crystal; system; theory; remark; nuclear quadrupole coupling constant C_Q of ⁶⁷Zn [MHz]
amorphous InGaZnO4 cooled from the melt at 3 K/ps; "Zn atom (bonded to 5 O; 3.76 Å from the defect) at an O vacancy holding one H (charge -1; as H on metal; the missing O was bonded to 2 Ga and 2 Zn; nearest metals Zn at 1.3 Å, Zn at 1.6 Å, Ga at 2.3 Å, In at 2.8 Å and Ga at 3.2 Å)"; LAK on r²SCAN geometries; "such values missed their lab check; a learned potential made the glass; it may ionize in a larger cell; metals trap two of the electrons, and in HSE06 such forms are almost never as stable as charge +1"; 13.0